Calculated properties

SnVS4 (P-3m1) by rVV10 -> N(E) within ~0.2 eV of E_F 0.400 states/eV per atom, degree of spin polarisation around E_F 90.19 %, largest single-site spin moment (m_max) 1.151 μ_B, spin-orbit-induced magnetic anisotropy energy (positive for an easy axis) -0.009 meV atom⁻¹, MCA energy density (+ easy axis, − easy plane) -0.071 MJ/m³, orbital moment of the most magnetic element -0.016 μ_B
In2AlAs2Sb (P-3m1), (0001) in-plane biaxial strain of -1.5%, no out-of-plane cell relaxation by DFT (LDA) -> N(E) within ~0.2 eV of E_F 0.453 states/eV per atom
Ca2ZnSb2 (C2/m), (010) in-plane biaxial strain of +2%, no out-of-plane cell relaxation by DFT-PBEsol -> N(E) within ~0.2 eV of E_F 0.174 states/eV per atom, elastic strain energy 6.229 meV atom⁻¹, average of the two in-plane principal stresses (tension taken as positive) 1.818 GPa
Ni4SnSb (P4mm) by DFT-PBEsol -> N(E) within ~0.2 eV of E_F 0.673 states/eV per atom
Sc2CoGaGe (C2/m), on the lattice of Sc2CoSiGe by DFT-PBEsol -> N(E) within ~0.2 eV of E_F 0.680 states/eV per atom
NbSnS2Se2 (P-3m1), -0.5% biaxial strain in the (0001) plane by rev-vdW-DF2 -> N(E) within ~0.2 eV of E_F 0.372 states/eV per atom, elastic strain energy 0.615 meV atom⁻¹, average of the two in-plane principal stresses (tension taken as positive) -0.779 GPa
Ti5MnRh4 (P4/mmm) by DFT-HSE06 -> N(E) within ~0.2 eV of E_F 0.370 states/eV per atom
Fe5RuPd4 (Cmmm), (100) in-plane biaxial strain of -1% by DFT-PBEsol -> N(E) within ~0.2 eV of E_F 0.951 states/eV per atom, degree of spin polarisation around E_F -11.41 %, largest single-site spin moment (m_max) 2.858 μ_B, elastic strain energy 2.139 meV atom⁻¹, average of the two in-plane principal stresses (tension taken as positive) -2.677 GPa
Zn3CuS4 (P-43m), uniaxial strain ε = +2% along [111] by DFT-r2SCAN -> N(E) within ~0.2 eV of E_F 0.622 states/eV per atom, elastic strain energy 2.297 meV atom⁻¹, uniaxial stress (+ tensile, − compressive) 1.968 GPa
In2Al2NAs3 (Cmmm) by DFT-HSE06 -> N(E) within ~0.2 eV of E_F 0.250 states/eV per atom
Hf2ZnAl (Amm2) by DFT-HSE06 -> N(E) within ~0.2 eV of E_F 0.483 states/eV per atom, average v_F 5.897 10⁵ m/s
IrPt2CoAl4 (Cmmm) by DFT-HSE06 -> N(E) within ~0.2 eV of E_F 0.195 states/eV per atom
NbMo2Ni (R-3m) by DFT-r2SCAN -> N(E) within ~0.2 eV of E_F 0.932 states/eV per atom, average v_F 4.104 10⁵ m/s
Fe2Pt (P-3m1), under 5 GPa pressure by optB86b-vdW -> N(E) within ~0.2 eV of E_F 1.213 states/eV per atom, degree of spin polarisation around E_F -75.84 %, largest single-site spin moment (m_max) 2.758 μ_B
NbRhCo4 (F-43m), spins parallel by MS-PBEl -> N(E) within ~0.2 eV of E_F 0.994 states/eV per atom, degree of spin polarisation around E_F -57.39 %, largest single-site spin moment (m_max) 1.669 μ_B
LaPd4Ga (Cmmm) by r²SCAN-L -> N(E) within ~0.2 eV of E_F 0.328 states/eV per atom
CaMgCo4 (F-43m) by PBEsol+SOC -> N(E) within ~0.2 eV of E_F 1.205 states/eV per atom, largest single-site spin moment (m_max) 1.477 μ_B, highest atom-resolved orbital moment m_L in absolute value 0.096 μ_B
Mg3In2Sn3 (Immm) by DFT-r2SCAN -> N(E) within ~0.2 eV of E_F 0.386 states/eV per atom
NbNiSi3 (Cmmm), uniaxial strain ε = +1.6% along [001] by DFT-r2SCAN -> N(E) within ~0.2 eV of E_F 0.465 states/eV per atom, elastic strain energy 2.322 meV atom⁻¹, uniaxial stress (+ tensile, − compressive) 3.272 GPa
YScFe2CGe2 (Cm) by DFT-PBEsol -> N(E) within ~0.2 eV of E_F 0.558 states/eV per atom
FePt6Hg (P4/mmm) by rSCAN -> N(E) within ~0.2 eV of E_F 0.728 states/eV per atom, degree of spin polarisation around E_F 1.98 %, largest single-site spin moment (m_max) 3.484 μ_B
MgPd4Zn3 (P4/mmm) by optB86b-vdW -> N(E) within ~0.2 eV of E_F 0.222 states/eV per atom
In2Sb7 (P-31m) by rSCAN (remark: doubtful) -> N(E) within ~0.2 eV of E_F 0.329 states/eV per atom
TiWNbC3 (P3m1) by HSE12s -> N(E) within ~0.2 eV of E_F 0.276 states/eV per atom